Simulation summary

Pb8Se3Te5 (space group P-4m2), neutral Te vacancy (site 4 of 4), 32-atom cell by r²SCAN+rVV10 → net spin moment of the cell 0.000 μB, largest spin moment on one atom 0.000 μB
Rb2MnSe2 (space group Ibam), Co substituting for Mn, 1 in 6 by PBEsol (remark: not the ground state) → net spin moment of the cell 28 μB, largest spin moment on one atom 4.229 μB
beta-BiTaO₄, Bi-site Cd (CdBi) (site 1 of 2), substitution level 1/4 by LDA (remark: doubtful) → net spin moment of the cell 0.452 μB, largest spin moment on one atom 0.069 μB
orthorhombic Sc₂MnTeO₈ (space group Cmmm), neutral Mn antisite on the Sc site (MnSc), 24 atoms per supercell by PBEsol (remark: doubtful: the cell isn't fully relaxed) → net spin moment of the cell 9.482 μB, largest spin moment on one atom 2.904 μB
triclinic Ag₂CdZn₃Ga₂S₈ (space group P1), Zn-site Cu (CuZn) (site 3 of 3), substitution level 1/6 by r2SCAN → net spin moment of the cell 1 μB, largest spin moment on one atom 0.341 μB
orthorhombic MgGeN₂ (space group Pna2₁), Mg-site Bi (BiMg), substitution level 1/8 by LDA → net spin moment of the cell 0.999 μB, largest spin moment on one atom 0.391 μB
monoclinic In₃GaAl₃P₇ (space group Cm), neutral In-site vacancy (VIn) (site 1 of 3), 42 atoms per supercell by r²SCAN+D3(BJ) (remark: doubtful) → net spin moment of the cell 1.047 μB
tetradymite-type Sb₂SeTe₂ (space group R3̄m), Sb-site Mo (MoSb), substitution level 1/14 by rVV10 → net spin moment of the cell 2.985 μB, largest spin moment on one atom 2.105 μB